Simulation summary

| Formula | Case | Theory | Remark | E_TS − E_IS without zero-point energy [eV] |
|---|---|---|---|---|
| out-diffusion of O toward the Mo/Si-terminated t-MoSi₂(110) surface | most weakly bound atom of a 9.3 atoms/nm² O adlayer (5 per cell), the rest remaining adsorbed, from its most stable site at a depth of 2.15–4.3 Å to its most stable subsurface site within 2.15 Å of the surface | BEEF-vdW on rescaled rev-vdW-DF2 geometries | not checked against measurements; the saddle leads to a state with a displaced host atom; not the effective barrier, as the route passes a lower minimum that would trap the atom | 0.35 |
| N in-diffusion at Rh(211) (stepped surface) | θ_N = 5.6 nm⁻² (4 atoms/cell), least-bound atom, IS: lowest subsurface minimum at depth ≤ 2.15 Å, FS: lowest minimum at depth 2.15–4.3 Å, rest of the adlayer still adsorbed | r2SCAN+rVV10 on rescaled rev-vdW-DF2 geometries | not checked against measurements; the slab may have a lower magnetic state; not the effective barrier, as the route passes a lower minimum that would trap the atom | 2.06 |